1. diamond cubic Si (space group Fd-3m, #227), (Al<sub>Si</sub>–H<sub>i</sub>) defect complex, lowest-energy configuration for each charge state: HSE (remark: it may have changed its form) ΔE<sub>f</sub> at +2% biaxial strain in the (001) plane, lowest-energy defect orientation, q = 0 -211 meV
2. AlN (space group P6<sub>3</sub>mc, #186), ordered alloy with B on 1 of 6 Al sites, wurtzite, charge-neutral Al<sub>5</sub>BN<sub>6</sub> supercell, space group P31m: r²SCAN mean lattice parameter ⟨a⟩ (host-cell basis) 3.024 Å, average c-axis length normalized to the host unit cell 4.827 Å, volume change per B atom relative to the pure host -10.0 Å3
3. gas-phase DEA reaction SnClI<sub>3</sub> + e⁻ → SnI<sub>3</sub>⁻ + Cl: B2GP-PLYP-D3(BJ)//ωB97X-D3(BJ) (remark: not checked against measurements) thermodynamic threshold energy at 0 K -0.55 eV
4. an interstitial O2 molecule in amorphous In-Ga-Zn oxide (In:Ga:Zn = 1:2:1), at a site beside a void where it rests at charge 0 as a triplet O2 molecule, with O bonded to no metal, and O bonded to no metal: r²SCAN (remark: a learned potential made the glass; not checked against measurements, and a related check on crystals missed; one site in one model; includes a lasting rearrangement of the glass) U_eff -0.33 eV
5. amorphous indium-zinc oxide (1:2 In:Zn), O atom (bonded to 1 In and 3 Zn; 2.53 Å from the defect) at interstitial H (charge -1; as H on metal; nearest metals Zn at 1.7 Å, Zn at 1.7 Å, Zn at 1.8 Å, Zn at 2.8 Å and In at 3.2 Å): HSE06 on r2SCAN geometries (remark: such values missed their lab check; a learned potential made the glass; it may ionize in a larger cell; usually not the lowest form at this charge) C_Q (e²qQ/h) of ¹⁷O 2.65 MHz
6. bare Ru(0001) surface relative to amorphous HfO<sub>2</sub> with 6.7 OH nm⁻², initial uptake of (cyclopentadienyl)tris(dimethylamido)hafnium after the inhibitor diethyl sulfide (100 Pa; a layer with a one-molecule gap in each cell wherever it stays), at 10 Pa precursor: transition-state theory on optB88-vdW//r2SCAN+rVV10 (no better than guessing on published processes) (remark: r2SCAN+rVV10 missed its lab check on sticking probabilities; first steps on ideal surfaces, not a film's selectivity; one patch of a glass that a learned potential made; this approach missed its lab check on selectivity; uptake on Ru(0001) is rough) log10 of the ratio of the uptake rate on Ru(0001) to that on HfO<sub>2</sub> at 150 °C 0.0, log10 of the ratio of the uptake rate on Ru(0001) to that on HfO<sub>2</sub> at 250 °C -1.4, log10 of the ratio of the uptake rate on Ru(0001) to that on HfO<sub>2</sub> at 350 °C -2.8
7. InGaZnO<sub>4</sub> (amorphous, quench rate = 270 K/ps), O atom (neighbours Ga at 1.85 Å (which has 4 O), Ga at 1.90 Å (4 O), Ga at 1.98 Å (5 O)), non-defective cell, melt-quench realization 6: HSE06 ΔSCF on r2SCAN geometries (remark: not checked against measurements; a learned potential made the glass) O 1s chemical shift in binding energy, referenced to the average of all O sites in the defect-free film 0.31 eV
8. CH4 adsorbed on Mo/Si-terminated tetragonal MoSi2(110): optB88-vdW//rev-vdW-DF2 (remark: the same calculation in rev-vdW-DF2 missed its lab check on binding energies) harmonic ΔG<sub>ads</sub> at 200 °C, 10 Pa 0.65 eV, harmonic ΔG<sub>ads</sub> at 300 °C, 10 Pa 0.83 eV, harmonic ΔG<sub>ads</sub> at 400 °C, 10 Pa 1.01 eV